DFT results

compound & space group & system & functional & Nb nearest-neighbour distance at the dislocation core [Å] & Löwdin atomic charge of Nb at the dislocation core [e] & local magnetic moment of Nb at the dislocation core (Hirshfeld partitioning) [Bohr magnetons] & distance from the dislocation core center to the most stable site [Å] & excess Voronoi volume of its most stable site in the clean dislocation core [%] \\
\hline
Co & No. 194 & Nb substituting for Co at an ⟨a⟩-type edge dislocation on the prismatic plane, Burgers vector 1/3⟨11-20⟩, line along [0001], glide plane (1-100), one defect per 8.2 Å of line & RPBE & 2.52 & -0.08 & 0.66 & 1.4 & 18.3 \\